HSEsol gives Li2CdGeSe4 (space group P-42m) a ΔH_f of -0.84 eV per atom.
r2SCAN gives Nb2MoRh (space group #131) a total magnetic moment per atom of 0.00 μB/atom.